When C11H17NO3 (P1, no. 1) is calculated with DFT-LDA (remark: doubtful: it includes the strain energy of another functional's geometry), the energy of formation is -0.33 eV/atom.
We ran GGA-PBEsol on In2BiSb (P-4m2) and found that its energy of formation is 0.00 eV/atom.
We ran SCAN on Be2Cd3Se2Te3 (R3m, no. 160) (remark: doubtful: it includes the strain energy of another functional's geometry) and found that its energy of formation is -0.45 eV/atom.
We ran GGA-PBEsol on TaZrSe2 (P6_3/mmc, no. 194) and found that its energy of formation is -0.57 eV/atom.
We ran r2SCAN+rVV10 on Mn4GaAl3 (Pmmm) (spins ferromagnetic) (remark: doubtful: it includes the strain energy of another functional's geometry) and found that its energy of formation is -0.31 eV/atom.
We ran WC on Sc2AgMg (Cmcm) (remark: doubtful: it includes the strain energy of another functional's geometry) and found that its energy of formation is -0.16 eV/atom.
We ran vdW-DF2 on Ni6HfGe4 (P-6m2) and found that its energy of formation is -0.19 eV/atom.
When Rh3Ga (I4/mmm) is calculated with PET-OMat-S (machine-learned potential), the energy of formation is -0.32 eV/atom.
When InAlPSb (P-4m2) is calculated with r2SCAN meta-GGA, the energy of formation is -0.32 eV/atom.
We ran PET-MAD-S 1.6 (machine-learned potential) on PbHgSe2 (C2/m, no. 12) and found that its energy of formation is -0.38 eV/atom.
When Cu2As2O2SSe (P4mm, no. 99) is calculated with rev-vdW-DF2, the energy of formation is -0.47 eV/atom.
We ran RPA@r2SCAN on HgSiS (P3m1) (remark: doubtful: it includes the strain energy of another functional's geometry) and found that its energy of formation is -0.10 eV/atom.
We ran SevenNet-l3i5 (machine-learned potential) on Cd5SSeTe3 (R3m, no. 160) (ordered R3m structure with 21% unlike-atom pairs) and found that its energy of formation is -0.51 eV/atom.
We ran GGA-PBEsol on AgCuAlInSe4 (I-4, no. 82) and found that its energy of formation is -0.47 eV/atom.
When Hf3Fe (P4/mmm) is calculated with MACE-MPA-0 (machine-learned potential), the energy of formation is -0.11 eV/atom.
We ran GGA-PBEsol on Au2ScInS4 (P222_1, no. 17) (remark: doubtful: it relaxed to a cell whose proportions differ from the given one's by over 8%) and found that its energy of formation is -0.63 eV/atom.